## HfN in Fm-3m, Br trapped at a vacancy of N, Br next to 6 Hf and 12 N
PBEsol on rescaled r2SCAN geometries results
remark: not checked against measurements; the small cell strains the interstitial, raising its energy
binding energy of interstitial Br to the vacancy (positive if they attract, without zero-point energy): 6.08 eV
binding energy of interstitial Br to the vacancy (positive if they attract, with zero-point energy from r2SCAN): 6.08 eV

## AlTiN₂ in I4₁/amd, one Br atom captured by the Al monovacancy, Br next to 6 N and 3 Ti and 1 Al, one Ti atom moved from its own site to a site of Al
PBEsol on rescaled r2SCAN geometries results
remark: not checked against measurements; the small cell strains the interstitial, raising its energy; the lone vacancy reconstructs, with one Ti atom moved from its own site to a site of Al
binding energy of interstitial Br to the vacancy (positive if they attract, without zero-point energy): 2.42 eV
binding energy of interstitial Br to the vacancy (positive if they attract, with zero-point energy from r2SCAN): 2.42 eV

## iridium monosilicide in Pnma, one Br atom captured by the Si monovacancy, Br next to 6 Ir and 4 Si
r2SCAN meta-GGA results
remark: not checked against measurements; the lowest interstitial has a host atom off its site, which may take a high barrier to reach; the small cell strains the interstitial, raising its energy
binding energy of interstitial Br to the vacancy (positive if they attract, without zero-point energy): 5.29 eV
binding energy of interstitial Br to the vacancy (positive if they attract, with zero-point energy): 5.29 eV